## ZrPtCu4 (F-43m)
r²SCAN+rVV10 results
crystallographic density D_x: 11.28 g/cc
formation energy with respect to competing phases: -39 meV atom⁻¹
E_coh per atom: 5.21 eV atom⁻¹
electronic DOS g(E_F): 0.24 per eV per atom